First-principles data

We ran optB88-vdW//rev-vdW-DF2 on the reaction CHCHCHCO* + O* → CCHCHCO* + OH* on Rh(111) (remark: the same calculation in rev-vdW-DF2 missed its lab check) and found that its ΔE‡ from the separately adsorbed reactants is 1.33 eV.

We ran optB88-vdW//rev-vdW-DF2 on the reaction 7 TiSi(s) + SiH3N(CH3)2(g) → 4 TiSi2(s) + 2 TiC(s) + TiN(s) + 9/2 H2(g) (remark: not checked against measurements) and found that its reaction energy (electronic) is -2.13 eV, its reaction Gibbs energy at 200 °C with all gaseous species at partial pressures of 1 bar is -4.67 eV, its reaction Gibbs energy at 300 °C with all gaseous species at partial pressures of 1 bar is -5.04 eV and its reaction Gibbs energy at 400 °C with all gaseous species at partial pressures of 1 bar is -5.42 eV.

When the 30° Shockley partial dislocation in cadmium telluride (F-43m, cubic) (Burgers vector 1/6⟨112⟩, line along ⟨110⟩, glide plane (111), core structure: shuffle set, without the glide set's core column, dipole array with cores 21 Å apart) is calculated with r2SCAN (remark: not checked against measurements), the min. ΔV_Voronoi/V_bulk, Te core is -3.6 % and the maximum Voronoi volumetric strain of an atom at the Te core, relative to bulk is 16.8 %.

When a freestanding WSe2 monolayer with adsorbed H2S (coverage 0.66 per nm², intact) is calculated with r2SCAN+rVV10, the nearest nonbonded approach of adsorbate S to surface Se is 3.58 Å and the largest change in d(S–H) from the free to the adsorbed molecule is 0.002 Å.

We ran ωB97M-V/SMD//B3LYP-D4 with 12 explicit outer waters and a learned potential's vibrations on the aqueous conversion of [CrCl2(H2O)3] (square pyramidal, quintet) to [CrCl2(H2O)4] (octahedral, quintet) (balanced by liquid water) (remark: not checked against measurements; unsure by about 10 kJ/mol) and found that its standard Gibbs energy change at 25 °C is 4.0 kJ mol⁻¹.

When MoO2Cl adsorbed on Mo(110) precovered with 8.0 O per nm² (1.12 nm² cell) is calculated with rev-vdW-DF2 (remark: the layer rearranges into a higher form than its reference, and a lower one may exist), the Bader charge on the adsorbate (net) is -1.17 e, the ΔΦ_ads is -0.12 eV and the highest harmonic vibrational frequency of the adsorbate is 741 1/cm.

When the aqueous-phase reaction between SiF(OH)2(CH3) and H2O forming CH4 and SiF(OH)3 (undissociated molecules at 1 mol/L in pure water, no explicit solvent) is calculated with r2SCAN-D4/SMD//B3LYP-D4 (remark: checked against only a few measurements), the Gibbs free energy change for the reaction at 25 °C is -99.0 kJ mol⁻¹.

We ran BEEF-vdW on rescaled rev-vdW-DF2 geometries on Mg in place of one Co atom 0.9 Å below the Co/Si-terminated CoSi(100) surface (Mg relaxes off the site) (remark: the same calculation in rev-vdW-DF2 missed its lab check on pure metals; the clean slab may be magnetic) and found that its Mg-for-Co substitutional energy E_subst (reference states: pure solid Mg, pure ferromagnetic solid Co) is 0.76 eV.